First-principles data

r²SCAN on r²SCAN+rVV10 geometries predicts that a C atom (in C3H9ClSbSeSi; bonded to 3 H and Si; one of 3 alike) of the adsorbed product of the step O-SbCl2* + Se(SiMe3)2 → O-SbCl(Se(SiMe3))* + SiMe3Cl (earlier: SbCl3 binds at O-H and loses Cl as HCl) on (101)-oriented α-cristobalite SiO₂ with a single-silanol surface concentration of 4.9 × 10¹⁴ cm⁻² (adsorbed at an areal density of 0.61/nm²) (remark: the product may have lower forms; less sure, as electrons probably drifted into a level that the hole pulls down) has a Bader charge on core-ionised C, counting the hole's positive charge of -1.41 e and an increase in the adsorbate's Bader electron population with the core hole (an overestimate of the charge transfer) of 0.09. DFT-r2SCAN gives Re on Si's site in 4H-SiC (P63mc) (4H polytype, charge -1, on the Si site with 4 C at 1.89 to 1.90 Å, atom: C with 3 Si at 1.86 Å and 1 Re at 2.03 Å, 2.0 Å from the defect) a net Bader charge on C in the ground state of -2.36 e and a Δq_Bader(C) relative to the pristine bulk of 0.37 e. r²SCAN on r²SCAN+rVV10 geometries gives a C atom (in C4H12NSi; bonded to 3 H and Si, and to Ta of the surface) of reacted SiMe2(NMe2)2 (split into C4H12NSi (on Ta) and C2H6N (on Ta)) on bare θ-TaN(0001), ending in Ta (adsorbed at an areal density of 1.12/nm²) (remark: the surface is metastable, as it has a lower form; other products may be lower) a C Bader charge (ground state) of -0.74 e, a Bader charge on core-ionised C, counting the hole's positive charge of -1.42 e and an increase in the adsorbate's Bader electron population with the core hole (an overestimate of the charge transfer) of 0.67. r²SCAN on r²SCAN+rVV10 geometries predicts that a C atom (in C4H13N2Si; bonded to 3 H and N; one of 4 alike) of the adsorbed product of the step SiH(NMe2)3 → SiH(NMe2)2* + NMe2* on bare TiN(100) (coverage 0.86 per nm²) (remark: the program warned about the relaxation's electronic state; the product may have lower forms) has a C Bader charge (ground state) of 0.39 e and an initial-state ΔBE(C 1s) range across like atoms (max − min) of 0.31 eV. r²SCAN on r²SCAN+rVV10 geometries gives a C atom (in C9H24N3Zr; bonded to 3 H and N; one of 3 alike) of the adsorbed product of the step O-H* + Zr(NEtMe)4 → O-Zr(NEtMe)3* + HNEtMe on (0001)-oriented hexagonal La₂O₃ with a hydroxylated surface carrying 10.0 OH sites per nm² (adsorbed at an areal density of 0.83/nm²) (remark: one of several forms of this termination; the surface is metastable, as it has a lower form; the product may have lower forms) a C Bader charge (ground state) of 0.38 e and an initial-state ΔBE(C 1s) range across like atoms (max − min) of 0.16 eV. r²SCAN on r²SCAN+rVV10 geometries predicts that a C atom (bonded to H and 2 O) of intact adsorbed HCOOH on chlorinated rutile TiO2(110), with 2.6 terminal Cl and 2.6 bridging Cl per nm² (adsorbed at an areal density of 0.87/nm²) has a C Bader charge (ground state) of 1.68 e. r²SCAN on r²SCAN+rVV10 geometries gives a C atom (in a molecule with no bond to the surface; bonded to 3 C and Ru; one of 2 alike) of intact adsorbed Ru(EtCp)2 on β-Si3N4(0001) with 6.0 NH2 and 6.0 NH per nm² (coverage 0.67 per nm²) a C Bader charge (ground state) of -0.11 e, a Bader charge on core-ionised C, counting the hole's positive charge of -1.20 e and an increase in the adsorbate's Bader electron population with the core hole (an overestimate of the charge transfer) of 0.05. r²SCAN on r²SCAN+rVV10 geometries gives a C atom (in C6O5W; bonded to O and W; C-O 1.15 Å, C-W 2.00 Å; one of 2 alike) of reacted W(CO)6 (split into C6O5W (on Si and Ti) and O (on Si and Ti)) on clean C54 TiSi₂(001) surface (adsorbed at an areal density of 0.64/nm²) (remark: the thin slab distorts; the surface is metastable, as it has a lower form; other products may be lower) a C Bader charge (ground state) of 0.83 e and an initial-state ΔBE(C 1s) range across like atoms (max − min) of 0.14 eV. r²SCAN on r²SCAN+rVV10 geometries gives a C atom (bonded to H and 2 C; one of 4 alike) of intact adsorbed benzotriazole on ZrO₂(1̄11) (monoclinic, hydroxylated, bridging OH at 4.5 nm⁻²) (adsorbed at an areal density of 0.75/nm²) (remark: at best metastable, as a reacted form is lower; a bond of the surface opens) a C Bader charge (ground state) of 0.15 e, a Bader charge on core-ionised C, counting the hole's positive charge of -1.25 e, an increase in the adsorbate's Bader electron population with the core hole (an overestimate of the charge transfer) of 0.11 and an initial-state ΔBE(C 1s) range across like atoms (max − min) of 0.20 eV. r²SCAN on r²SCAN+rVV10 geometries predicts that a C atom (in C2H5S; bonded to 2 H, C and S) of reacted EtSH (split into C2H5S (on Hf) and H (on O)) on bare a-HfO₂ surface (adsorbed at an areal density of 0.84/nm²) (remark: one small patch, and a learned potential made the glass; other products may be lower) has a C Bader charge (ground state) of -0.04 e, a Bader charge on core-ionised C, counting the hole's positive charge of -1.10 e and an increase in the adsorbate's Bader electron population with the core hole (an overestimate of the charge transfer) of 0.21. r²SCAN on r²SCAN+rVV10 geometries gives a C atom (bonded to 4 C; C-C 1.52 to 1.55 Å) of intact adsorbed 2,2,6,6-tetramethyl-3,5-heptanedione (enol) on bare Ru(0001) slab (adsorbed at an areal density of 0.63/nm²) a C Bader charge (ground state) of 0.09 e, a Bader charge on core-ionised C, counting the hole's positive charge of -0.96 e and an increase in the adsorbate's Bader electron population with the core hole (an overestimate of the charge transfer) of 0.61. r²SCAN on r²SCAN+rVV10 geometries gives a C atom (in C8H13Pt; bonded to 3 H and Pt) of reacted Pt(MeCp)Me3 (split into C8H13Pt (on Ta) and CH3 (on Ta)) on bare Ta(110) slab (adsorbed at an areal density of 0.81/nm²) (remark: other products may be lower) a C Bader charge (ground state) of -0.17 e, a Bader charge on core-ionised C, counting the hole's positive charge of -1.09 e and an increase in the adsorbate's Bader electron population with the core hole (an overestimate of the charge transfer) of 0.80. DFT-r2SCAN predicts that O-site C neighboring a Cu interstitial defect in alpha-Al₂O₃ (R3̄c) (charge -1, atom: C with 4 Al at 1.86 to 1.95 Å and 1 Cu at 1.89 Å, part of the defect) has a net Bader charge on C in the ground state of -2.63 e. r²SCAN on r²SCAN+rVV10 geometries gives a C atom (bonded to 3 H and C; one of 2 alike) of intact adsorbed iPrOH on clean GaAs(110) (adsorbed at an areal density of 0.74/nm²) a C Bader charge (ground state) of 0.03 e, a Bader charge on core-ionised C, counting the hole's positive charge of -1.15 e, an increase in the adsorbate's Bader electron population with the core hole (an overestimate of the charge transfer) of 0.11 and an initial-state ΔBE(C 1s) range across like atoms (max − min) of 0.09 eV. DFT-r2SCAN predicts that an extra C atom in amorphous Ru37Ta37N26 (in one cell, at the highest saddle of the easiest endless path, with nearby atoms Ru 1.85, Ru 1.87, Ta 2.30, Ta 2.50, Ta 2.51 Å away) (remark: a learned potential made the glass) has an atoms-in-molecules (AIM) net charge on the C atom of -1.05 e, an approximate partial volume of C of 8.0 Å^3 and a maximum host-atom displacement (Ru atom) of 0.35 Å. r²SCAN on r²SCAN+rVV10 geometries gives a C atom (bonded to 3 H and C) of intact adsorbed Pt(MeCp)Me3 on bare Rh(111) slab (adsorbed at an areal density of 1.01/nm²) (remark: partly dissociated, with a bond stretched by over 18%) a C Bader charge (ground state) of -0.01 e, a Bader charge on core-ionised C, counting the hole's positive charge of -1.14 e and an increase in the adsorbate's Bader electron population with the core hole (an overestimate of the charge transfer) of 0.67.